crystal; symmetry; case; method; remark; migration energy at -2% biaxial strain in the (001) plane for the most favorable orientation [eV]
zinc-blende GaAs; F-43m; Ge migration by the interstitial mechanism, path: the lowest for long-range travel, charge 0; r2SCAN; "it may have changed its form; this method missed its lab check"; 0.996